Computed values

Co1 Pt1 Si2 (Pmc2_1, orthorhombic) by r2SCAN -> Debye temperature from elastic constants 470.8 K
H6 Ni1 Pb1 (R-3m, rhombohedral) by optB88-vdW -> Debye temperature from elastic constants 318.6 K
H6 Mg2 Pb1 (P-31m, trigonal) by r2SCAN -> Debye temperature from elastic constants 348.3 K
Ga3 La4 O12 Sc1 (P-1, triclinic) by HSE06 -> Debye temperature from elastic constants 515.6 K
Ir1 Mn2 O4 (P2/m, monoclinic) by r2SCAN -> Debye temperature from elastic constants 394.7 K
Cr1 Mo6 Nb1 (Cmmm, orthorhombic) by PBEsol -> Debye temperature from elastic constants 464.5 K
Pt3Cu2Al (Cmmm) by PBEsol -> Debye temperature from elastic constants 313.2 K
Hf1 Pb1 Rh1 (Pnma, orthorhombic) by r2SCAN -> Debye temperature from elastic constants 207.8 K
Al1 Mn1 Ni5 (P4/mmm, tetragonal) by r2SCAN (remark: not the ground state; doubtful) -> Debye temperature from elastic constants 385.5 K
Cu2 La3 Zn4 (C2/m, monoclinic) by PBEsol -> Debye temperature from elastic constants 223.1 K
Mn1 Ni1 Rh1 Ta1 (I-4m2, tetragonal) by PET-OMat-S (machine-learned potential) -> Debye temperature from elastic constants 343.6 K
In2 Ni2 Sr1 (C2/m, monoclinic) by HSE06 -> Debye temperature from elastic constants 238.7 K
Lu2SnSe (R-3m) by HSE06 -> Debye temperature from elastic constants 217.4 K
Sr2ZnPBi (P21/m) by PBEsol -> Debye temperature from elastic constants 203.1 K
Bi1 La2 Te1 (Cmme, orthorhombic) by r2SCAN -> Debye temperature from elastic constants 201.8 K
Ag2 Pd3 Sn1 (Cmmm, orthorhombic) by PBEsol -> Debye temperature from elastic constants 281.7 K